Calculated properties

1. KV2Br6 (P-31m, #162): DFT (r2SCAN) mean atomic volume 31.4 A^3/atom
2. BaZnGa (P-6m2, #187), substitutional Si on the Ga site, on 1 of 8 sublattice sites: hybrid DFT (HSE06) (remark: doubtful: it includes the strain energy of another functional's geometry) energy of substitution -0.27 eV
3. alpha-arsenic telluride (C2/m, #12), substitutional Ta on the As site (6-fold site), on 1 of 12 sublattice sites: DFT (PBEsol) (remark: doubtful: the moment doesn't fit the electron count, so bands are partly filled on this k-mesh) net spin magnetic moment per cell 0.696 Bohr magnetons, max. atomic spin moment m_s 0.432 Bohr magnetons
4. ZrCuGa(11-20) (P-6m2, #187), slab thickness = 10.4 Å: DFT (r2SCAN) nearest-neighbor distance averaged over all atoms 2.540 angstrom, slab thickness d between the centres of the outermost atoms 8.564 angstrom, shortest interatomic distance 2.398 angstrom
5. PdAu (Pmma, #51): DFT (PBEsol) mean atomic volume 15.8 A^3/atom
6. Ni5Cu3 (R-3m, #166): DFT (r2SCAN) lattice constant a 4.953 angstrom, cell parameter along the c axis 12.19 angstrom
7. In2Ga4N5As (P3, #143), neutral missing Ga atom (4-fold site), 36-atom supercell: DFT (r2SCAN) average nearest-neighbor outward relaxation at the defect site 0.223 angstrom, maximum host-atom displacement Δr_max 0.235 angstrom
8. Zr5Te6 (P-3m1, #164), substitutional Sc on the Zr site (site 4 of 4), on 1 of 15 sublattice sites: DFT (r2SCAN) lattice constant a 11.86 angstrom, cell parameter along the c axis 7.118 angstrom, average bond length at the dopant site (11 nearest neighbors) 3.290 angstrom, change in average atomic volume 0.236 %
9. Sr2Ag3Zn4Sn (P-4m2, #115): HISS mean density of states in a window of roughly ±0.4 eV centred on E_F 0.374 states/eV per atom
10. PbBiO2F (P21/m, #11): SevenNet-l3i5 (machine-learned potential) Hill-averaged shear modulus G_H 17.51 GPa, E_VRH 46.83 GPa, ν (Hill average) 0.337, longitudinal sound speed in the polycrystalline material 2.954 km s⁻¹, aggregate shear-wave velocity V_S 1.464 km s⁻¹, Debye temperature from elastic wave velocities 183.4 K
11. Ca2MoO5 (I4mm, #107): rev-vdW-DF2 threshold energy for strong absorption (10 per micrometer) 3.417 eV, optical reflectance for 589 nm light 13.41 %, real part of the complex refractive index at 589 nm 2.156, extinction coefficient at 589 nm 0.000, real part of the complex refractive index at 193 nm 2.115, extinction coefficient at 193 nm 0.984
12. NiV2Se4(010) (C2/m, #12), slab thickness = 5.0 Å: DFT (PBEsol) surface energy σ 0.61 J m-2